At the rev-vdW-DF2 level, HCl* → Cl* + H* on CO-precovered Rh(111) (7.9 CO/nm²) (in-plane cell area 1.01 nm²) shows a Cl–H distance in the transition state, breaking bond of 1.47 Å, a magnitude of the imaginary vibrational wavenumber at the saddle point, slab kept rigid of 213 cm^-1, a transition-state net Bader charge of the adsorbate of -0.01 e and a ΔE_ZPE‡ for the forward reaction of -0.10 eV.